DFT results

formula; space group; system; functional; remark; result
amorphous In-Ga-Zn-O (In:Ga:Zn = 1:4:1); -; O atom (neighbours Ga at 1.86 Å (which has 4 O), In at 2.06 Å (5 O), In at 2.15 Å (5 O)), sample 1, generated by quenching, no defect introduced, smeared by 1 eV, energy axis anchored to the peak position measured for ZnO; r2SCAN with a full core hole; "such values missed their lab check; a learned potential made the glass"; "O K-edge absorption onset at a cross section of 0.25 Mb 532.00 eV; E_centroid (O K-edge XAS, 528–548 eV) 538.62 eV; energy position of peak 1 of 2 in the O K-edge X-ray absorption near-edge structure 533.5 eV; photon energy of O K-edge absorption peak 2 of 2 536.5 eV"
diffusion of hydrogen atoms along the Σ9 coincidence-site-lattice symmetric tilt boundary (114)[1-10] in fcc rhodium; -; -; RPBE; the same calculation in r2SCAN missed its lab check; "hydrogen interstitial migration energy in the [1-10] direction 0.15 eV; hydrogen interstitial migration energy in the [22-1] direction 0.57 eV"
a single Cr adatom on monolayer 1T-SnS2; -; -; HSE06//r2SCAN+rVV10; the same calculation in r2SCAN+rVV10 missed its lab check on barriers; hopping barrier along the easiest diffusion direction 1.150 eV
monoclinic ZrO2; P2_1/c, #14; Ga incorporated on the Zr sublattice (Ga_Zr), charge +1, spin 1, about C1 symmetry, nucleus: O with 2 Zr at 2.06 to 2.11 Å and 1 O at 2.32 Å, 3.04 Å from the atom with the most spin; HSE06; a lower, rearranged state exists; "isotropic hyperfine interaction with the oxygen-17 nucleus -22.6 MHz; ¹⁷O anisotropic hfi parameter (A∥ − a)/2 -53.9 MHz; ¹⁷O NQCC -12.3 MHz; EFG asymmetry parameter η 0.24; Voronoi spin population of the atom 0.697 electrons; integrated s spin density inside the atomic PAW sphere 0.011 electrons"
amorphous Ga-Zn oxide (Ga:Zn = 1:5); -; "O atom (bonded to 1 Ga and 2 Zn; 2.75 Å from the defect) at an O vacancy holding one H (charge -1; as H on metal; the missing O was bonded to 4 Zn; nearest metals Zn at 1.6 Å, Zn at 1.8 Å, Zn at 2.1 Å, Zn at 2.3 Å and Zn at 3.1 Å)"; LAK on r2SCAN geometries; "such values missed their lab check; a learned potential made the glass; it may ionize in a larger cell; metals trap two of the electrons, and in HSE06 such forms are almost never as stable as charge +1; the sign means little, as η is near 1"; ¹⁷O QCC (C_Q) 3.12 MHz
missing O atom near the interface of noncrystalline SiO2 with the β-Ga2O3(010) surface; -; interface 1, depth 3.1 Å into a-SiO2, 2 silicon neighbors; TASK; "one site in one model; a metastable level in HSE06; a nearby site is lower; a lower state of another sort isn't counted; the same calculation in HSE06 missed its lab check"; "thermodynamic transition level ε(+2/+1) relative to the β-Ga2O3 VBM 1.96 eV; thermodynamic transition level ε(+1/0) relative to the β-Ga2O3 VBM 0.57 eV"
4H-SiC; P63mc; Cl on C's site next to P on Si's site, 4H polytype, charge +1, spin 1/2, on the hexagonal site of C and the hexagonal site of Si, about Cs symmetry, nucleus: Si with 4 C at 1.88 to 1.90 Å, 2.65 Å from the atom with the most spin, mean of 2 alike; PBEsol on HSE06 geometries; the isotropic part lacks core polarization; "²⁹Si isotropic hyperfine coupling constant -27.4 MHz; axial component b of the ²⁹Si hyperfine tensor (A∥ = a + 2b) -1.20 MHz"
amorphous In-Ga oxide (In:Ga = 1:1); -; "O atom (bonded to 2 In and 1 Ga; 2.60 Å from the defect) at interstitial H (charge -1; as H on metal; nearest metals In at 1.8 Å, In at 2.1 Å, In at 3.1 Å, Ga at 3.3 Å and Ga at 3.3 Å)"; HSE06 on r2SCAN geometries; "such values missed their lab check; a learned potential made the glass; usually not the lowest form at this charge; includes a lasting rearrangement of the glass"; ¹⁷O QCC (C_Q) 5.25 MHz
amorphous Si3N4 with 4.3 NH2 and 4.3 NH per nm²; -; etch step (*N)2(*NH)Si(NH2) + HF(g) + HF(g) → (*N)2SiF(NH2)···*NH2 + HF(g) (HF adding across the Si-N back bond (to *NH), with a second HF as the proton's relay), at the Si that starts bonded to N at 1.71, N at 1.71, N at 1.81 and N at 1.85 Å, 1.16 nm² cell; rev-vdW-DF2//r2SCAN+rVV10; "r2SCAN+rVV10 missed its lab check on barriers; a higher saddle may lie on the way; its edge-sharing tetrahedra may be unusually reactive; one patch of a glass that a learned potential made; one site of one small amorphous model; other bonds change too; the saddle covers only a later part of the step; the saddle covers only part of the step; the surface is metastable, as it has a lower form"; reverse activation energy relative to the adsorbed products 2.32 eV
amorphous phase of InGaZnO4 (3 K/ps quench); -; O atom (neighbours Zn at 1.97 Å (which has 4 O), In at 2.10 Å (6 O), In at 2.27 Å (5 O), In at 2.45 Å (6 O)), sample 8, generated by quenching, no defect introduced, smeared by 1 eV, energy axis anchored to the peak position measured for ZnO; r2SCAN with half a core hole; "not checked against measurements; a learned potential made the glass"; "peak absorption cross section at the oxygen K edge (1st peak out of 2) 0.96 Mb; O K-edge XAS peak cross-section (peak 2 of 2) 0.99 Mb"
bare Au(111); -; ordered monolayer of the phosphonic acid C6H2F5O3P (R-PO(OH)2 → RPO3H* + ½ H2, R = pentafluorophenyl), 3.92 molecules per nm², 2 per cell; r2SCAN+rVV10 on rev-vdW-DF2 geometries; "this kind of calculation missed its lab check; such changes were mostly too negative; without the herringbone reconstruction"; coating-induced work function change 0.68 eV
AlN; -; B-Zr pair (B_Al–Zr_Al), charge 0, spin 1/2, about C1 symmetry, nucleus: Al with 4 N at 1.87 to 1.91 Å, 3.03 Å from the atom with the most spin; DD-PBE0 on HSE06 geometries; the isotropic part lacks core polarization; "²⁷Al Fermi contact coupling A_iso 38.6 MHz; ²⁷Al dipolar hyperfine coupling b (A∥ = a_iso + 2b) 0.41 MHz"
glassy GeS2; -; reaction S-S + NH3 → S-NH2 + H-S of one molecule with one S-S bond, at one 2.05 Å bond picked for a low transition state and for a low product, with the attacked S bonded to 1 S and 1 Ge, and the leaving S to 1 S and 1 Ge at an angle of 104° to the bond; r2SCAN+rVV10; "this method missed its lab check on reaction energies; a learned potential made the glass; other bonds change too"; "reaction free energy (25 °C, 1 bar of each gas) 0.03 eV; reaction free energy (400 °C, 1 bar of each gas) 0.62 eV; reaction free energy (900 °C, 1 bar of each gas) 1.37 eV"
bilayer of WSSe (S-W-Se from the bottom) on WSSe (Se-W-S from the bottom) sliding from AbA BcB to AbA CaC stacking; -; under a normal load of 8 GPa, stacking sequence read from the bottom, uppercase = anion; LDA; not checked against measurements; "C11 (2D, monolayer) 145.8 N/m; C12 (2D, monolayer) 27.4 N/m"
bare Al(111) surface; -; "C atom (in C8H13Pt; bonded to 3 H and Pt; one of 2 alike) of the adsorbed product of the step Pt(MeCp)Me3 → Pt(MeCp)Me2* + Me*, surface coverage 0.91 nm⁻²"; r2SCAN+rVV10; the product may have lower forms; "C–H bond length 1.09 Å; C–Pt bond length 2.06 Å; vertical position with respect to the top non-H surface atom prior to adsorption 3.3 Å"
reaction Al(C2H5)3* → Al(C2H5)2* + C2H5* on Al-terminated RuAl(100) precovered with 1.9 chd per nm²; -; 1.61 nm² cell, chd: 1,3-cyclohexadiene; RPBE//rev-vdW-DF2; the barrier may be too high, as the path starts above the reactants' lowest state; transition-state level on the energy profile, with the gas-phase reactant as zero 0.91 eV
amorphous Ga-Zn oxide (Ga:Zn = 1:2); -; "O atom (bonded to 1 Ga and 2 Zn; 3.85 Å from the defect) at an O vacancy holding one H (charge -1; as H on metal; the missing O was bonded to 1 Ga and 3 Zn; nearest metals Zn at 1.8 Å, Zn at 1.9 Å, Ga at 2.3 Å, Zn at 2.4 Å and Zn at 3.3 Å)"; HSE06 on r2SCAN geometries; "such values missed their lab check; a learned potential made the glass; metals trap two of the electrons, and in HSE06 such forms are almost never as stable as charge +1; includes a lasting rearrangement of the glass"; ¹⁷O QCC (C_Q) 4.69 MHz
hydrogenated amorphous silicon, with 10% H (modelled as H12Si108); -; reaction Si-H + CH3OH → Si-OCH3 + H2 of one molecule with one Si-H bond, at one 1.49 Å bond picked for a low product, with the attacked Si bonded to 1 H and 3 Si, and the leaving H to 1 Si, in the product; r2SCAN+rVV10; a learned potential made the glass; "QTAIM charge of the attacked Si center 0.99 e; QTAIM charge of the molecule's O atom -1.41 e"
monoclinic Hf0.25Zr0.75O2, space group P21/c, doped with strontium (3.12% of cation sites) and containing 1.56% compensating oxygen vacancies; -; stress-free, Zr24Hf7SrO63 SQS supercell, one configuration; HSE06 on r2SCAN+rVV10 geometries; not checked against measurements; calculated electronic band gap (counting any defect levels) 5.18 eV
amorphous gallium zinc oxide with an atomic Ga:Zn ratio of 5:1; -; Ga atom (bonded to 4 O at 1.79 to 1.88 Å) (the lower in coupling of 2 such), quenched, defect-free, sample ID 8; r²SCAN; "such values missed their lab check; a learned potential made the glass"; "⁷¹Ga C_Q -18.5 MHz; EFG asymmetry parameter η 0.66"
hexagonal SiC (4H, P6₃mc) with 3.0×10²¹ Mn atoms/cm³ occupying 6.25% of the C positions; -; neutral periodic dopants at a hexagonal site (4 Si neighbours), undoped r2SCAN lattice, m site symmetry, no spin-orbit; TASK on r2SCAN geometries; "not checked against measurements; another form is close in energy, and other methods may prefer it"; "shift due to doping of the lowest-energy majority-spin level arising from the splitting of the valence band maximum (VBM) -0.324 eV; share of the majority-spin VBM spectral weight carried by the lowest split level 22 %; doping-induced energy shift of the second-lowest VBM sublevel, majority spin -0.194 eV; majority-spin spectral weight of the second-lowest level of the split valence band edge 36 %; dopant-induced energy shift of the third-lowest component of the split VBM, majority-spin channel -0.067 eV; spectral weight of the third-lowest level into which the valence band edge splits, majority spin 11 %"
Ge; -; interstitial Ti atom (Ti_i), at the measured lattice, charge +2, spin 1, about C3v symmetry, nucleus: Ge with 4 Ge at 2.44 to 2.45 Å, 6.18 Å from the atom with the most spin, mean of 3 alike; HSE06; the isotropic part lacks core polarization; "⁷³Ge A-tensor principal component with the smallest absolute value -1.23 MHz; ⁷³Ge principal hyperfine coupling constant of intermediate magnitude -1.27 MHz; principal ⁷³Ge HFCC of greatest magnitude -1.43 MHz"
zircon-type ZrSiO4; -; Zr monovacancy (V_Zr), charge -1, spin 1/2, about C1 symmetry, nucleus: O with 1 Si at 1.63 Å and 2 Zr at 2.13 to 2.34 Å, 2.76 Å from the atom with the most spin; DD-PBE0 on HSE06 geometries; "this charge is never the stable one; the state is in doubt; the sign means little, as η is near 1"; ¹⁷O NQCC 2.81 MHz
wurtzite ZnO; P63mc; Ru on Zn's site; HSE06; -; lower limit of the stable charge states 0.00 e